Simulation summary

Compound; Space group; System; Functional; Remark; Lattice thermal conductivity in its best direction at 900 K by the Boltzmann equation in r2SCAN+U [W/(m K)]; Mean lattice thermal conductivity with one isotope of each element at 900 K by the Boltzmann equation in r2SCAN+U [W/(m K)]; Lattice thermal conductivity along a at 900 K by the Boltzmann equation in r2SCAN+U [W/(m K)]; Lattice thermal conductivity along b at 900 K by the Boltzmann equation in r2SCAN+U [W/(m K)]; Lattice thermal conductivity along c at 900 K by the Boltzmann equation in r2SCAN+U [W/(m K)]
Mg15Ni14O32; R32; temperature: 900; r2SCAN+U; without scattering by spins; 3.69; 3.60; 3.55; 3.55; 3.69